Computed values

ωB97X-D3(BJ) predicts that Ir(acac) + HI → IrH(acac)I (oxidative addition, gas phase) (acac: acetylacetonate) has a Hirshfeld charge on the Ir in the first reactant of 0.05 e, a I-H distance (reacting bond in the second reactant) of 1.61 Å, a I-H Mayer bond order (reacting bond in the second reactant) of 0.99 and a Hirshfeld charge on the I in the second reactant of -0.06 e.
ωB97X-D3(BJ) predicts that the gas-phase oxidative addition Ir(MeCp) + NH3 → IrH(MeCp)(NH2) has a Hirshfeld charge on the Ir in the first reactant of 0.03 e, a N-H distance (reacting bond in the second reactant) of 1.01 Å, a N-H Mayer bond order (reacting bond in the second reactant) of 1.00 and a Hirshfeld charge on the N in the second reactant of -0.33 e.
ωB97X-D3(BJ) predicts that the gas-phase oxidative addition of SiH₂Cl₂ to Ir(CH₂CHCH₂)(CO)₂ to form Ir(CH₂CHCH₂)(SiH₂Cl)Cl(CO)₂ has a Hirshfeld charge on the Ir in the first reactant of 0.00 e, a Si-Cl distance (reacting bond in the second reactant) of 2.04 Å, a Si-Cl Mayer bond order (reacting bond in the second reactant) of 1.18 and a Hirshfeld charge on the Si in the second reactant of 0.35 e.
ωB97X-D3(BJ) gives the gas-phase oxidative addition Ir(C2H4)Cp + SiH2Cl2 → IrH(SiHCl2)(C2H4)Cp a Hirshfeld charge on the Ir in the first reactant of 0.16 e, a Si-H distance (reacting bond in the second reactant) of 1.47 Å, a Si-H Mayer bond order (reacting bond in the second reactant) of 0.94 and a Hirshfeld charge on the Si in the second reactant of 0.35 e.
ωB97X-D3(BJ) gives the gas-phase oxidative addition Ir(C2H4)(acac) + NH3 → IrH(C2H4)(acac)(NH2) (acac: acetylacetonate) a Hirshfeld charge on the Ir in the first reactant of 0.18 e, a N-H distance (reacting bond in the second reactant) of 1.01 Å, a N-H Mayer bond order (reacting bond in the second reactant) of 1.00 and a Hirshfeld charge on the N in the second reactant of -0.33 e.
ωB97X-D3(BJ) predicts that the gas-phase oxidative addition IrCp + SiH4 → IrH(SiH3)Cp has a Hirshfeld charge on the Ir in the first reactant of 0.05 e, a Si-H distance (reacting bond in the second reactant) of 1.48 Å, a Si-H Mayer bond order (reacting bond in the second reactant) of 0.96 and a Hirshfeld charge on the Si in the second reactant of 0.29 e.
ωB97X-D3(BJ) predicts that the gas-phase oxidative addition of SiH₄ to IrCl(CO)₂ to form IrH(SiH₃)Cl(CO)₂ has a Hirshfeld charge on the Ir in the first reactant of 0.11 e, a Si-H distance (reacting bond in the second reactant) of 1.48 Å, a Si-H Mayer bond order (reacting bond in the second reactant) of 0.96 and a Hirshfeld charge on the Si in the second reactant of 0.29 e.
ωB97X-D3(BJ) gives the vapor-phase reaction of the amidinate Ir(Me-amd)(CO)₂ with NH₃ yielding IrH(Me-amd)(NH₂)(CO)₂ (Me-amd: N,N'-dimethylacetamidinate) a Hirshfeld charge on the Ir in the first reactant of 0.06 e, a N-H distance (reacting bond in the second reactant) of 1.01 Å, a N-H Mayer bond order (reacting bond in the second reactant) of 1.00 and a Hirshfeld charge on the N in the second reactant of -0.33 e.
ωB97X-D3(BJ) predicts that the vapor-phase reaction of the amidinate Ir(Me-amd)(CO)₂ with HCl yielding IrH(Me-amd)Cl(CO)₂ (Me-amd: N,N'-dimethylacetamidinate) has a Hirshfeld charge on the Ir in the first reactant of 0.06 e, a Cl-H distance (reacting bond in the second reactant) of 1.28 Å, a Cl-H Mayer bond order (reacting bond in the second reactant) of 0.99 and a Hirshfeld charge on the Cl in the second reactant of -0.13 e.